First-principles data

| Compound | Symmetry | Theory | Electron density of states mass [m_e] | Effective density of conduction states at 300 K [per cm³] | Distance to the next conduction band [eV] | Hole mass [m_e] | Hole density of states mass [m_e] | Effective density of valence states at 300 K [per cm³] |
|---|---|---|---|---|---|---|---|---|
| CuAlTeSe | Cc | r²SCAN | 0.15 | 1.4e+18 | 0.31 | 0.59 | 0.70 | 1.5e+19 |